{"compound": "a-Si3N4 with 4.3 NH2/nm² and 4.3 NH/nm²", "system": "reaction [C4H7O2]* + Mo(CO)6 → [C4H7O2]Mo(CO)5* + CO at a full inhibitor layer of butanoic acid (bound by nPrCOOH + NH2* → C4H7O2* + NH3; 4.3 per nm²), less one molecule per cell,, supercell area of 1.16 nm²", "method": "r²SCAN+rVV10", "remark": "one patch of a glass that a learned potential made; the slab has a lower form", "reacting Mo-O distance at the transition state [Å]": 2.79, "reacting Mo-C distance at the transition state [Å]": 2.98}
{"compound": "amorphous SiO2 with 4.1 OH per 100 Å² of surface", "system": "reaction Mo(CO)6 → Mo(CO)5* + CO at a full inhibitor layer of 1,3-dimethylimidazol-2-ylidene (bound by IMe + H* → C5H9N2*; 0.7 per nm²), supercell area of 1.45 nm²", "method": "r²SCAN+rVV10", "remark": "an unconfirmed saddle; one patch of a glass that a learned potential made; the slab has a lower form", "reacting Mo-O distance at the transition state [Å]": 2.64, "reacting Mo-C distance at the transition state [Å]": 2.64}
{"compound": "clean tungsten (110) surface", "system": "reaction [O]* + MoCl5 → Cl* + [O]MoCl4 at a full inhibitor layer of butanoic acid (bound by nPrCOOH → C4H7O* + O* + ½ H2; 4.0 per nm²), supercell area of 1.48 nm²", "method": "r²SCAN+rVV10", "remark": "an unconfirmed saddle", "reacting Mo-O distance at the transition state [Å]": 3.23, "reacting Mo-Cl distance at the transition state [Å]": 2.36, "reacting Cl-W distance at the transition state [Å]": 2.73, "reacting O-W distance at the transition state [Å]": 2.04}
{"compound": "amorphous Al2O3 with 7.2 OH per nm²", "system": "reaction [C2H5O]* + Mo(CO)6 → [C2H5O]Mo(CO)5* + CO at a full inhibitor layer of ethanol (bound by EtOH + OH* → C2H5O* + H2O; 5.4 per nm²), less one molecule per cell,, 1.11 nm² cell", "method": "r²SCAN+rVV10", "remark": "one patch of a glass that a learned potential made; the slab has a lower form", "reacting Mo-O distance at the transition state [Å]": 2.77, "reacting Mo-C distance at the transition state [Å]": 3.05}